Calculated properties

Task: estimate the DFT (r2SCAN) result for orthorhombic Li7(NH)3(NH2) [Pna2_1].
Answer: a-axis hole effective mass 1.5 m_0, b-axis hole mass m_h,b 5.3 m_0 and c-axis hole mass m_h,c 8.6 m_0

Task: estimate the DFT (r2SCAN) result for LaSeF [P-6m2].
Answer: ab-plane hole mass 1.2 m_0 and c-axis hole mass m_h,c 1.3 m_0

Task: estimate the r2SCAN+rVV10 result for tetragonal SrSn3Te4 [P4/mmm].
Answer: ab-plane hole mass 0.057 m_0 and c-axis hole mass m_h,c 0.072 m_0

Q: What does DFT (r2SCAN) give for tetragonal GeO2 (germanium(IV) oxide) [I-42d]?
A: The ab-plane hole mass is 5.8 m_0 and the c-axis hole mass m_h,c is 4.5 m_0.

Task: estimate the r2SCAN+rVV10 result for monoclinic CeBr2Cl2 [P2/c].
Answer: m*_h (∥ [101]) 2.5 m_0, b-axis hole mass m_h,b 4.5 m_0 and m*_h (∥ [10−1]) 16 m_0

Q: What does DFT (r2SCAN) give for tetragonal GdTb(PO4)2 [I-4m2]?
A: The ab-plane hole mass is 2.6 m_0 and the c-axis hole mass m_h,c is 8.2 m_0.

Q: What does r2SCAN+rVV10 give for C15H11BrO2S [P-1]?
A: The hole effective mass at 28° from [111] is 4.1 m_0, the hole effective mass at 7° from [1−11] is 4.5 m_0 and the hole effective mass at 7° from [10−1] is 17 m_0.

Q: What does r2SCAN+rVV10 give for monoclinic Rb2ThCl8 [C2/m]?
A: The b-axis hole mass m_h,b is 3.2 m_0, the hole effective mass m_h* at 6° from the (100) normal is 3.3 m_0 and the effective hole mass along a direction tilted 6° from the c axis is 9.5 m_0.